Computed values

* tetragonal Mg2Hg4MnZnTe8 (I-42m): MACE-MPA-0 (machine-learned potential) shear sound speed (polycrystalline) 1.548 km s⁻¹, ΘD (elastic) 158.0 K